First-principles data

optPBE-vdW predicts that PtZn3 (P-6m2) has a basal-plane resistivity scaling figure of merit (ρ0λ) of 10.43 10⁻¹⁶ Ω m² and a ρ0λ along c of 9.141 10⁻¹⁶ Ω m². DFT-PBEsol predicts that Al2AuBaGe (I4mm) has a basal-plane resistivity scaling figure of merit (ρ0λ) of 18.05 10⁻¹⁶ Ω m², a ρ0λ along c of 50.81 10⁻¹⁶ Ω m², a Poisson's ratio (Hill) of 0.261, a longitudinal sound velocity vl (polycrystalline) of 4.219 km s⁻¹, a S-wave velocity of the polycrystalline material of 2.400 km s⁻¹ and an elastic Debye temperature θD of 284.3 K. DFT-r2SCAN predicts that AuCu2Mg (P4/mmm) (in the unit cell of AuAgCu2) has a basal-plane resistivity scaling figure of merit (ρ0λ) of 7.959 10⁻¹⁶ Ω m² and a ρ0λ along c of 8.011 10⁻¹⁶ Ω m². DFT-r2SCAN gives NPdV2 (R3m) a basal-plane resistivity scaling figure of merit (ρ0λ) of 10.23 10⁻¹⁶ Ω m² and a ρ0λ along c of 19.78 10⁻¹⁶ Ω m². DFT-r2SCAN gives GeTa (P-6m2) a basal-plane resistivity scaling figure of merit (ρ0λ) of 11.71 10⁻¹⁶ Ω m² and a ρ0λ along c of 12.52 10⁻¹⁶ Ω m². DFT-r2SCAN gives Al (Fm-3m) (-2.4% uniaxial strain along [111]) a basal-plane resistivity scaling figure of merit (ρ0λ) of 5.238 10⁻¹⁶ Ω m² and a ρ0λ along c of 5.817 10⁻¹⁶ Ω m². DFT-r2SCAN predicts that AuCZr2 (R-3m) has a basal-plane resistivity scaling figure of merit (ρ0λ) of 11.00 10⁻¹⁶ Ω m² and a ρ0λ along c of 17.86 10⁻¹⁶ Ω m². DFT-r2SCAN predicts that infinite-layer CaCuO2 has a basal-plane resistivity scaling figure of merit (ρ0λ) of 12.43 10⁻¹⁶ Ω m² and a ρ0λ along c of 949.6 10⁻¹⁶ Ω m². DFT-PBEsol gives AlAuNb (P-6m2) a basal-plane resistivity scaling figure of merit (ρ0λ) of 14.71 10⁻¹⁶ Ω m², a ρ0λ along c of 18.74 10⁻¹⁶ Ω m² and an energy difference ΔE with respect to the P63/mmc phase of 38.18 meV atom⁻¹. DFT-PBEsol gives rock-salt hafnium nitride (Fm-3m) (biaxially strained by -1% in the (111) plane) a basal-plane resistivity scaling figure of merit (ρ0λ) of 6.578 10⁻¹⁶ Ω m², a ρ0λ along c of 6.444 10⁻¹⁶ Ω m², a ΔE vs. the undeformed cell of 3.437 meV atom⁻¹ and an average in-plane normal stress (+ tensile, − compressive) of -4.909 GPa. DFT-PBEsol gives Zr3AuZn2 (P4mm) a basal-plane resistivity scaling figure of merit (ρ0λ) of 18.08 10⁻¹⁶ Ω m², a ρ0λ along c of 63.16 10⁻¹⁶ Ω m², a Poisson's ratio (Hill) of 0.352, a longitudinal sound velocity vl (polycrystalline) of 4.418 km s⁻¹, a S-wave velocity of the polycrystalline material of 2.113 km s⁻¹ and an elastic Debye temperature θD of 267.3 K. DFT-r2SCAN gives Ti2ZnSn (I-4m2) a basal-plane resistivity scaling figure of merit (ρ0λ) of 29.84 10⁻¹⁶ Ω m² and a ρ0λ along c of 20.05 10⁻¹⁶ Ω m². DFT-PBEsol predicts that Ag2CuZr (I-4m2) (in the unit cell of ZrAuAg2) has a basal-plane resistivity scaling figure of merit (ρ0λ) of 10.49 10⁻¹⁶ Ω m² and a ρ0λ along c of 17.22 10⁻¹⁶ Ω m². DFT-PBEsol gives Cu2TaW (P-6m2) a basal-plane resistivity scaling figure of merit (ρ0λ) of 6.484 10⁻¹⁶ Ω m² and a ρ0λ along c of 13.56 10⁻¹⁶ Ω m². DFT-r2SCAN predicts that AgIrZn2 (I-4m2) has a basal-plane resistivity scaling figure of merit (ρ0λ) of 12.40 10⁻¹⁶ Ω m² and a ρ0λ along c of 7.913 10⁻¹⁶ Ω m². DFT-PBEsol gives Ge2Si2VW (P4mm) a basal-plane resistivity scaling figure of merit (ρ0λ) of 15.23 10⁻¹⁶ Ω m², a ρ0λ along c of 53.92 10⁻¹⁶ Ω m², a Poisson's ratio (Hill) of 0.179, a longitudinal sound velocity vl (polycrystalline) of 6.631 km s⁻¹, a S-wave velocity of the polycrystalline material of 4.144 km s⁻¹ and an elastic Debye temperature θD of 567.1 K. DFT-r2SCAN predicts that Pt2ScZn (I4/mmm) has a basal-plane resistivity scaling figure of merit (ρ0λ) of 31.11 10⁻¹⁶ Ω m² and a ρ0λ along c of 6.371 10⁻¹⁶ Ω m². r2SCAN+D3(BJ) gives AgCu2Pt (I4/mmm) a basal-plane resistivity scaling figure of merit (ρ0λ) of 12.22 10⁻¹⁶ Ω m² and a ρ0λ along c of 8.668 10⁻¹⁶ Ω m². DFT-r2SCAN gives Ni2YZn (R-3m) a basal-plane resistivity scaling figure of merit (ρ0λ) of 9.062 10⁻¹⁶ Ω m² and a ρ0λ along c of 21.27 10⁻¹⁶ Ω m². DFT-PBEsol predicts that PtAg5 (P-6m2) has a basal-plane resistivity scaling figure of merit (ρ0λ) of 7.636 10⁻¹⁶ Ω m², a ρ0λ along c of 15.32 10⁻¹⁶ Ω m², a Poisson's ratio (Hill) of 0.351, a longitudinal sound velocity vl (polycrystalline) of 4.044 km s⁻¹, a S-wave velocity of the polycrystalline material of 1.936 km s⁻¹ and an elastic Debye temperature θD of 255.9 K. DFT-r2SCAN predicts that MgNiSc (I4mm) has a basal-plane resistivity scaling figure of merit (ρ0λ) of 14.60 10⁻¹⁶ Ω m² and a ρ0λ along c of 10.05 10⁻¹⁶ Ω m². DFT-r2SCAN predicts that AuInNiSn (P3m1) has a basal-plane resistivity scaling figure of merit (ρ0λ) of 7.761 10⁻¹⁶ Ω m² and a ρ0λ along c of 15.80 10⁻¹⁶ Ω m². DFT-r2SCAN gives Ca2MgY (P4mm) a basal-plane resistivity scaling figure of merit (ρ0λ) of 19.94 10⁻¹⁶ Ω m² and a ρ0λ along c of 17.23 10⁻¹⁶ Ω m². r2SCAN+rVV10 gives AlCuNi2 (P4/mmm) a basal-plane resistivity scaling figure of merit (ρ0λ) of 23.45 10⁻¹⁶ Ω m² and a ρ0λ along c of 12.67 10⁻¹⁶ Ω m².